First-principles data

According to DFT (PBEsol), monoclinic BiSbS₂O₆F₂ (No. 6) has a mean distance from Sb to its 7 nearest neighbours of 2.395 Å.